TiGeO4 (I4_1md, #109) was studied in HSE06, where its lattice contribution to the a-axis thermal conductivity at 300 K (HSE06 + BTE) equals 8.67 W/(m·K), its BTE-calculated LTC along the b axis at 300 K using HSE06 equals 8.67 W/(m·K), its c-axis lattice thermal conductivity at 300 K from the Boltzmann transport equation with HSE06 equals 8.28 W/(m·K), its cutoff MFP giving half of the total lattice thermal conductivity at 300 K by the BTE with the HSE06 hybrid functional equals 12.8 nm, its κ_L,avg (300 K, isotopically pure, BTE, HSE06) equals 8.61 W/(m·K) and its relative weight of the four-phonon channel in the scattering of phonons that carry heat, from HSE06-based Boltzmann transport at 300 K equals 12.8 %.

Ga5As5H5IBr4 (Pmn2_1, #31) was studied in r2SCAN+rVV10, where its magnetic moment per atom equals 0.00 Bohr magnetons per atom.

Re2OsC (P-6m2) was studied in r2SCAN, where its D_calc equals 19.61 g/cc, its cohesive energy per atom equals 7.75 eV atom⁻¹ and its density of states at the Fermi energy equals 0.38 per eV per atom.

Within r2SCAN+U, Ga2V4O13 (C2/m, #12) is found to have a high-frequency dielectric constant of 5.54, a minimum optical vibrational frequency of 69 cm^-1, a highest Γ-point phonon frequency including LO–TO splitting of 1052 cm^-1, a largest principal refractive index of 2.47 and a maximum principal-axis Born charge Z* for V of 8.07 e.

NiP2 (nickel diphosphide) (Pbca, #61) was studied in r2SCAN, where its bulk modulus B equals 155 GPa.

KMn2HTe2 (Pmmn, #59) was studied in r2SCAN+rVV10, where its mean atomic volume equals 27.4 Å^3/atom.

Within r2SCAN, MgZr3Tc8 (P3m1, #156) is found to have a magnetic moment per atom of 0.00 Bohr magnetons per atom.

Within r2SCAN+U, SrCuO2 (Cmcm) is found to have a D_calc of 5.33 g/cc and a formation energy with respect to competing phases of -8 meV per atom. When SrCuO2 (Cmcm) is measured, the density is 5.32 g/cm³ (single crystal, X-ray density).